Simulation summary

1. Ti2Mn3Al [P63/mmc], no spin: r2SCAN mass density 6.11 g/cm3, atomization energy per atom 3.89 eV/atom, N(EF) 0.566 per eV per atom
2. CrNi2Ir [P3121, no. 152]: r2SCAN net magnetic moment μ 0.64 μB per atom
3. Fe6PdCuAl8 [P4/mmm, no. 123]: r2SCAN shear modulus μ 70 GPa, elastic modulus (E) 177 GPa
4. SrCd2O3 [P-3m1, no. 164]: r2SCAN net magnetic moment μ 0.00 μB per atom
5. LiMg2AlTe4 [I-42m]: r2SCAN+rVV10 bulk elastic modulus 35 GPa
6. PbNd2Si2Se8 [Cc]: r2SCAN+rVV10 (remark: 4f moments left out) net magnetic moment μ 0.00 μB per atom
7. YScB2O6 [P-1, no. 2]: HSE06 computed energy gap 6.51 eV
8. ScZr3N5 [Cmcm, no. 63]: r2SCAN E_form -1.86 eV/atom